First-principles data

We ran HSEsol on Ru6VW (P-6m2) and found that its density of states within about 0.2 eV of the Fermi level is 0.988 states/eV per atom.

We ran PBEsol on GaIrSr2 (R3m) and found that its phonon-limited resistivity at 300 K is 32.7 μΩ cm.

We ran PBEsol+D3 on MgZn2S3 (P3m1) (at 0.5 GPa) and found that its volume is 19.7 Å³/atom.

When CaCu2Si2N (Fmmm) is calculated with r²SCAN, the lattice constant a is 5.374 Å, the lattice constant b is 5.382 Å, the lattice constant c is 12.17 Å, the density is 4.477 g/cm³, the mean distance to the nearest neighbour is 2.079 Å and the mean distance from Ca to its 4 nearest neighbours is 2.689 Å.

When Cu2InYTe4 (P2/m) is calculated with HSE06, the formation energy is -0.67 eV/atom.

We ran PBEsol on Sc5YC4 (C2/m) and found that its longitudinal speed of sound in a polycrystal is 5.754 km/s, its transverse speed of sound in a polycrystal is 3.254 km/s and its elastic Debye temperature is 420.2 K.

When PtAsTe (Pmn2_1) is calculated with PBEsol, the lowest optical phonon at the zone centre (negative if imaginary) is 66.45 cm⁻¹.

When Al2Ag2SeS3 (C2) is calculated with LDA, the hole mass (harmonic mean over directions) is 0.522 m_e and the energy of mixing from AgAlSe2 and AgAlS2 in the I-42d structure is 3.417 meV/atom.